With revPBE0, we obtain for YSb2O4Cl (P4/mmm, tetragonal) a computed Eg^dir of 3.084 eV.

With r²SCAN, we obtain for C2N4O4Te3 (C2/c) (+2.4% uniaxial strain along [010], other dimensions held) a computed Eg^dir of 0.953 eV.

Calculations on Cd2MgSe3 (Immm, orthorhombic) with HSE yield a computed Eg^dir of 0.804 eV.

Calculations on W2SSe3 (Pmm2) with HSE yield a computed Eg^dir of 1.465 eV.

With HSE, we obtain for ordered In0.6Ga0.4Sb (I-4m2, tetragonal) a computed Eg^dir of 0.276 eV.

With HSE, we obtain for AgCd2AlSe4 (Cm, monoclinic) (+3% axial strain in the [100] direction) a computed Eg^dir of 1.135 eV, an energy relative to the unstrained structure of 3.610 meV/atom and a σ_uniaxial (tensile > 0) of 1.462 GPa.

Calculations on P2S2Se (R-3m, rhombohedral) with HSE06+D3(BJ) yield a computed Eg^dir of 0.791 eV and an orientationally averaged effective hole mass (harmonic average) of 0.346 m₀.

With TM, we obtain for 6H-SiC (P63mc) (+3.6% shear strain between [11-20] and [1-100]) a computed Eg^dir of 2.929 eV. Measurements on unstrained SiC (3C, F-43m) find a smallest direct gap of 6.0 eV (298 K).